Simulation summary

Formula & Space group & Method & Result \\
\hline
orthorhombic BaBF5 & #31 & GGA-PBE & crystallographic density Dx 4.03 g/cm^3; decomposition energy ΔEd (compound minus competing phases) 3 meV per atom; E_coh 5.37 eV/atom \\
tetragonal Sn2CdCa3 & #123 & GGA-PBEsol & total magnetic moment per atom 0.00 μB/atom \\